{"compound": "o-HfO2", "space_group": "Pca21, #29", "system": "C dopant on an O site, O site with Hf coordination number 4 and average bond distance 2.18 Å, supercell moment 0 μB for charge +6, 1 μB for charge +5, metastable atomic arrangement for charge +6", "method": "DD-r2SCAN", "remark": "it has rearranged away from the named sites; one charge is never the lowest (negative U); an unsure charge correction; other motions may carry the capture; a lower structure may be missing; such barriers missed their lab check, and real ones can be far lower", "electron capture barrier from Marcus theory (initial charge state +6) [eV]": 0.68}